Simulation summary

[rev-vdW-DF2] Pt_Pd substitutional impurity in unsupported 2D penta-PdS₂ (remark: not checked against measurements): formation energy when neutral (from fcc Pt and fcc Pd) = -0.09 eV
[PBEsol on rescaled r2SCAN geometries] elemental ruthenium (P6₃/mmc, #194), freestanding 1.76-nm-thick (11-20)-oriented thin film, 13 monolayers (remark: this method missed its lab check on elements' work functions): work function Φ = 4.51 eV
[r2SCAN+rVV10] a free-standing (111) film of 8 cation layers cut from monoclinic (P21/c) Hf0.5Zr0.5O2, Hf and Zr in alternate planes, in-plane lattice relaxed, with areas as cut, bare (remark: not checked against measurements): mean QTAIM charge of the cations in cation plane 7 from the surface with the higher vacuum level = 2.66 e, mean QTAIM charge of the cations in cation plane 8 from the surface with the higher vacuum level = 2.63 e
[optB88-vdW//r2SCAN+rVV10] a-SiO₂ with an OH site density of 4.1 sites/nm², reaction O-H* + CoCp2 → O-Co(C5H5)* + CpH (CoCp2 = bis(cyclopentadienyl)cobalt), lateral cell area: 1.45 nm² (remark: r2SCAN+rVV10 missed its lab check on barriers; a spin crossing wasn't calculated; one patch of a glass that a learned potential made; other bonds change too; the slab has a lower form): surface reaction barrier starting from the adsorbed state = 0.82 eV, E_TS − E(separated reactants) = -0.26 eV
[rev-vdW-DF2//r2SCAN+rVV10] Pt(MeCp)Me3 adsorbed on bare anatase TiO2(101), molecular adsorption, coverage 0.86 nm⁻² (remark: not checked against measurements): adsorption energy, defined as E(adsorbate/surface) − E(surface) − E(free adsorbate) = -0.67 eV
[transition-state theory on rev-vdW-DF2//r2SCAN+rVV10] bare W(110), reaction Mo(CO)6 → Mo(CO)5* + CO* at a full inhibitor layer of 1,3-dimethylimidazol-2-ylidene (bound by IMe → C5H7N2* + ½ H2; 3.4 per nm²), 1.48 nm² cell, gas at 10 Pa (remark: not checked against measurements; from a constrained structure, not a true saddle; other bonds change too; the top may be a constrained point on the way into the layer; with estimated vibrations): Arrhenius activation energy of the reaction from the adsorbed state at 250 °C = 0.09 eV, log10 of the surface reaction rate constant relative to the adsorbed state, k in s⁻¹, T = 250 °C = 11.2, log10 k_r (reverse reaction, k_r in s⁻¹) at 250 °C = -5.6, log10 of the probability of reaction per gas-surface collision at 250 °C = -2.0
[binary-encounter-Bethe (BEB) theory on Hartree-Fock orbitals with an ωB97M-V threshold] gaseous NiCpF, name: (cyclopentadienyl)fluoronickel (remark: not checked against measurements; its ionization threshold is unsure; Hartree-Fock's electronic state may differ from DFT's): k_iz (Maxwellian, T_e = 2 eV) = 3.3e-16 m³/s, k_iz (Maxwellian, T_e = 3 eV) = 2.4e-15 m³/s, k_iz (Maxwellian, T_e = 5 eV) = 1.5e-14 m³/s, k_iz (Maxwellian, T_e = 10 eV) = 7.9e-14 m³/s
[r2SCAN on r2SCAN+rVV10 geometries] pristine NiSi(010) in the Pnma setting with b as the smallest lattice parameter, surface Si atom (bonded to 4 Ni and Si, and to C of the adsorbate; 0.2 Å above the adsorbate-free surface's top heavy atom) beside reacted AlHMe2 (split into CH4Al (on Ni and Si) and CH3 (on Si)), surface concentration Γ = 0.89 nm⁻² (remark: the thin slab distorts; the surface is metastable, as it has a lower form; other products may be lower): net Bader charge of the silicon atom in the ground state = 1.02 e, final-state Bader charge of Si, including the core-hole charge = 0.08 e
[DFT (LDA)] P21/c monoclinic phase of ZrO₂ with Ce dopants occupying 6.25% of cation sites, in-plane cell vectors of the polar phase's (001) plane scaled by -2% biaxial strain, own orientation of lowest energy, one special quasi-random Zr₃₀Ce₂O₆₄ cell (remark: not checked against measurements): calculated E_g (counting any defect levels) = 2.45 eV
[RPBE on r2SCAN geometries] NbB2 (P6/mmm), Co on Nb's site (remark: not checked against measurements): solution energy of Co relative to bulk Co and bulk Nb = 1.75 eV
[RPBE on r2SCAN+rVV10 geometries] isolated Zn atom on suspended pristine graphene (remark: the same calculation in r2SCAN+rVV10 missed its lab check): adsorption energy at the most stable site, relative to the isolated atom (positive = bound) = -0.10 eV, relative energy of the permeation transition state (reference: isolated atom) = 10.35 eV
[PBE0-D3(BJ)//ωB97X-D3(BJ)] electron-impact fragmentation of BH₂Br gas into the cation BH₂⁺ and the atomic anion Br⁻ (remark: not checked against measurements): E_th (thermochemical, 0 K) = 9.71 eV